Computed values

1. InFe2Re (No. 225), using the MnFe2In cell parameters: PBEsol frequency of the lowest Γ-point optical mode (negative values denote imaginary frequencies) 87.27 cm-1
2. BiIn4Sb2Se (No. 121), +2% (100) biaxial strain, out-of-plane dimension fixed: PBEsol frequency of the lowest Γ-point optical mode (negative values denote imaginary frequencies) 33.77 cm-1
3. WSCl4 (tungsten thiotetrachloride) (No. 2), 2 GPa: r2SCAN+D3(BJ) frequency of the lowest Γ-point optical mode (negative values denote imaginary frequencies) 57.31 cm-1
4. NiPtFe (No. 107), +0.8% (110) biaxial strain: PET-OMat-S (machine-learned potential) frequency of the lowest Γ-point optical mode (negative values denote imaginary frequencies) 118.9 cm-1
5. BiPb2Ba4AsSb2 (No. 6), using the Ba4Hg2BiAsSb2 cell parameters: PET-MAD-S 1.6 (machine-learned potential) frequency of the lowest Γ-point optical mode (negative values denote imaginary frequencies) 28.48 cm-1
6. SnGaCu (No. 129): PET-MAD-S 1.6 (machine-learned potential) frequency of the lowest Γ-point optical mode (negative values denote imaginary frequencies) 62.98 cm-1
7. ZnMg3Se4 (No. 38), +1% (010) biaxial strain: PBEsol frequency of the lowest Γ-point optical mode (negative values denote imaginary frequencies) 24.31 cm-1, average ε_∞ 5.090, polarization-averaged long-wavelength refractive index 2.256
8. AlGeTe2 (R-3m): vdW-DF frequency of the lowest Γ-point optical mode (negative values denote imaginary frequencies) -61.83 cm-1